First-principles data

compound	system	method	effective coordination of Li atoms	mean bond length at Li sites [Å]	effective coordination of Hf atoms	mean bond length at Hf sites [Å]	effective coordination of O atoms	mean bond length at O sites [Å]
Li-doped m-HfO₂ (P21/c), 6.25 cat% Li, with 4.69% compensating O vacancies	stress-free, one quasi-random Hf30Li2O61 cell	r2SCAN+rVV10	4.7	2.074	6.5	2.114	3.4	2.116